Calculated properties

the fourth transition state in the aqueous cleavage of the Si-N bond of Si(NH2)2(OH)-NHSiH3 (a cluster model of silicon nitride) by water (helped by NH4⁺), 3 further explicit waters, etchant at 1 mol/L, associative path; at this point: Si-N breaks by ωB97M-V/SMD//B3LYP-D4 => Si-N Wiberg bond order (bond to the leaving group) 0.19, intrinsic atomic orbital charge on the central Si 1.79 e, intrinsic atomic orbital charge on the leaving N -0.98 e
the reaction CH2CH* → CH2C* + H* on Si-terminated PtSi(011) (axes b < a < c) by harmonic transition-state theory on r²SCAN+rVV10//rev-vdW-DF2 (remark: the same calculation in rev-vdW-DF2 missed its lab check on barriers; the surface itself rearranges) => log10 of the backward rate constant in s⁻¹ (300 °C, per site at unit coverages) 1.8
gaseous CBr2I, name: dibromoiodomethyl radical by binary-encounter-Bethe (BEB) theory on Hartree-Fock orbitals with an ωB97M-V threshold (remark: not checked against measurements) => electron-impact ionization rate coefficient (Maxwellian electrons, kT = 2 eV) 6.4e-16 m³/s, electron-impact ionization rate coefficient (Maxwellian electrons, kT = 3 eV) 4.5e-15 m³/s, electron-impact ionization rate coefficient (Maxwellian electrons, kT = 5 eV) 2.6e-14 m³/s, electron-impact ionization rate coefficient (Maxwellian electrons, kT = 10 eV) 1.2e-13 m³/s
gas-phase ion-pair formation e⁻ + Ta(OMe)5 → Ta(OMe)4⁺ + OCH3⁻ + e⁻ by ωB97M-V//ωB97X-D3(BJ) (remark: not checked against measurements) => thermochemical threshold energy at 0 K 7.43 eV
hydroxyl-covered (0001) plane of α-phase Al2O3 with 15.3 × 10¹⁴ bridging OH groups per cm², ordered monolayer of the silanetriol C4H12O3Si (O-H* + R-Si(OH)3 → O-Si(OH)2R* + H2O, R = butyl), Γ = 5.11 molecules nm⁻², 1/cell by r²SCAN+rVV10 on rev-vdW-DF2 geometries (remark: this kind of calculation missed its lab check; such changes were mostly too negative; the silanes aren't cross-linked) => change in work function on coating (the step in the vacuum level, with no band bending) 1.02 eV
surface-bound Si(CH3)2(OC(CH3)(CHC(CH3)(O))) on Ru(0001) by rev-vdW-DF2 => longest Si-C bond length within the adsorbate 1.92 Å
the midpoint of the slip by 1/2[1-11] on (110) in a random bcc W0.667Ti0.333 alloy, without segregation by DFT-r2SCAN (remark: not checked against measurements; this method probably overstates the magnetism) => generalized stacking fault energy 1260 mJ/m²
aqueous-phase Sc–N bond scission by HF + H3O⁺ in the ScN model cluster Sc(OH)2(H2O)-NHSc(OH)2(H2O), pathway with the new ligand coordinating to the metal first, 3 additional explicit waters, preformed etchant complex at 1 mol/L by r²SCAN-D4/SMD//B3LYP-D4 (remark: this method missed its lab check; the change with temperature is unreliable; rough, as its top isn't a saddle; the metal has fewer neighbors than in many solids, so may react far more easily than its film; the metal may hold too few waters; ωB97M-V's barriers on metals are below measured ones; forms with a further bridge, which can be much lower, were left out) => log10 of the Eyring rate per bond in s⁻¹ (80 °C, 1 mol/L of preassociated etchant) 3.5
H_i near the a-ZrO2/a-Al2O3 interface, 3.3 Å from interface 1 in a-ZrO2, bonded to 1 O for q = +1 and to 2 Zr for q = -1 by DFT-r2SCAN (remark: one site in one model; a metastable level in HSE06; the same calculation in HSE06 missed its lab check) => transition level above valence band of amorphous ZrO2 (0/-1) 1.27 eV
CH3C(CH3)N adsorbed on W(110) by rev-vdW-DF2 => net Bader charge on the adsorbate -1.07 e, work function change on adsorption (one adsorbate per 1.14 nm²) -0.49 eV, highest harmonic wavenumber of the adsorbate 3025 cm-1
Si-terminated fluorite CoSi2(111) / 7 atomic planes of N-terminated rock-salt TaN(111) / Si-terminated fluorite CoSi2(111) junction, films in order from the bottom, supercell of 9/13/9 surface cells, strained ≤ 0.4% to match, close-packed rows of each film at 14° then 14° to those of the film below, no misorientation between the two leads by DFT-r2SCAN (remark: this method missed its lab check; an idealized interface) => work of adhesion (between the TaN and the upper CoSi2) 0.87 J/m²
Si2=N• dangling bond near the Si3N4/polar Al0.25Ga0.75N interfaces, 3.4 Å inside the a-Si3N4 layer, measured from interface 2 with the N-face (000-1) of Al0.25Ga0.75N by HISS (remark: one site in one model; shallow levels aren't counted; the defect moves or rebonds away from this site) => stable charge with the Fermi level at the VBM of Al0.25Ga0.75N 1 e, stable charge with the Fermi level at the CBM of Al0.25Ga0.75N -1 e
monoclinic HfO2 (P21/c), N on O's site next to N on O's site, charge +2, at a 3-fold site of O, C1 symmetry, local vibrational mode: the only one, mainly a stretch of N-N by PBEsol at r²SCAN's lattice (remark: its lab check passed, but had no case like this; the ground state's spin is unsure) => harmonic wavenumber 1442 cm-1
indium gallium oxide (amorphous, 1 In per 1 Ga), O atom (bonded to 3 In and 1 Ga; 2.88 Å from the defect) at an O vacancy holding one H (charge -1; as H on metal; the missing O was bonded to 3 In and 1 Ga; nearest metals Ga at 1.7 Å, In at 1.8 Å, In at 2.5 Å, Ga at 3.6 Å and Ga at 3.7 Å) by DFT-r2SCAN (remark: not checked against measurements; a learned potential made the glass; metals trap two of the electrons, and in HSE06 such forms are almost never as stable as charge +1; without the cell's charged background, about 0.2 eV higher per unit of positive charge; with the core hole its sign may differ) => initial-state O 1s binding-energy shift (relative to its element's mean in the defect-free film) -0.32 eV, initial-state O 1s binding-energy shift (relative to the same atom without the defect) -0.13 eV
β-Si3N4(0001) surface terminated with 6.0 NH2 and 6.0 NH per nm², band of the N-H stretch of weakly hydrogen-bonded NH2 bonded to Hf and Si (the lower in wavenumber of 2 such; one mode per cell) at the reacting site after the step N-HfCl3* + NH3 → N-HfCl2(NH2)* + HCl (earlier: HfCl4 binds at N-H and loses Cl as HCl), simulation cell of 1.5 nm² by r²SCAN+rVV10 (remark: the product may have lower forms) => mean length of the stretching bonds 1.022 Å, Cartesian force constant between the bond's two atoms (along the bond) 37.8 eV/Å², hydrogen-bond length from H to Cl 2.29 Å
polar orthorhombic (Pca21) Hf0.5Zr0.5O2 with Gd on 12.5% of the cation sites and compensating vacancies on 3.12% of the O sites, (111) film at 0% biaxial strain, one quasi-random Hf14Zr14Gd4O62 cell, single domain, axis 1 the long one and 3 along the polarization as counted from fluorite by r²SCAN+rVV10 (remark: not checked against measurements) => piezoelectric constant e33 -0.75 C/m², piezoelectric constant e31 -0.16 C/m², piezoelectric constant e32 -1.10 C/m², piezoelectric constant e15 0.22 C/m², piezoelectric constant e24 0.73 C/m²